| Formula | Case | Method | Remark | Result |
|---|---|---|---|---|
| Cl at the Σ17 (410)[001] symmetric tilt grain boundary in fcc Cu | substituting on the most open Cu site, one solute atom per 0.79 nm² | r2SCAN | this method missed its lab check | segregation energy relative to a substitutional site in bulk Cu (negative = favorable segregation) -1.18 eV |
| Ru at the Cu(111)‖3C-SiC(111) coincidence interface, SiC being Si-terminated | solute substitution for Cu at a distance of 0.6 Å from the interface plane, one solute per 0.72 nm², 13:9 surface-cell coincidence, 13.9° rotation, strain on SiC -1.4% and -1.4% | r2SCAN | not checked against measurements; an idealized interface, with no sites tried inside the SiC | segregation energy relative to a substitutional site in bulk Cu (negative = favorable segregation) -0.68 eV |
| Al at the Cu(111)/TaN(0001) coincidence interface with N-terminated WC-type TaN | substituting on the most open Cu site, one solute atom per 0.66 nm², matched at 4:3 surface cells, rotated by 30°, TaN strained by -0.6% and -0.6% | r2SCAN | not checked against measurements; an idealized interface, with no sites tried inside the TaN | segregation energy relative to a substitutional site in bulk Cu (negative = favorable segregation) 0.01 eV |
| Sn at the coincidence interface of Cu(111) with Ti(0001) | one solute atom per 0.66 nm², matched at 4:3 surface cells, rotated by 30°, Ti strained by -0.6% and -0.6% | RPBE | not checked against measurements; an idealized interface, with no sites tried inside the Ti | ΔE<sub>seg</sub> for the most stable segregation site, bulk Cu substitutional reference (negative = attractive) -0.26 eV |